Computed values

Calculations on GeFe2O4 [No. 227] (under 12 GPa) with revPBE yield a computed bandgap of 0.00 eV. Experimentally, GeFe2O4 (spinel, Fd-3m) at ambient pressure has an optical gap of 2.3 eV (single crystal, approximate, optical absorption edge).
With RPBE, we obtain for MnSe (manganese selenide) [No. 194] ((11-20) plane strained biaxially by +3.6%, remaining dimensions unchanged) (remark: not the ground state) a computed bandgap of 0.00 eV. Measurements on unstrained MnSe (NaCl type, Fm-3m) find a band gap of 2.5 eV.
Calculations on Li4GeO4 [No. 63] with GLLB-SC yield a computed bandgap of 7.46 eV.
With HSE06@PBE, we obtain for InGaAl2O6 [Cm] (+1.5% uniaxial strain along [001]) a computed bandgap of 4.53 eV.
Calculations on Cs5RbBr6 (cesium rubidium bromide) [No. 10] (lattice fixed to that of Cs5RbI6) with WC yield a computed bandgap of 3.82 eV.
Calculations on CoNiGeSi [No. 47] with PBE yield a computed bandgap of 0.00 eV.
With r2SCAN, we obtain for In2TeS [Ama2] a computed bandgap of 0.00 eV.
With PBE+rVV10L, we obtain for the Au-Ni-Sn compound AuNiSn2 [No. 164] (lattice fixed to that of PdNiSn2) a computed bandgap of 0.00 eV.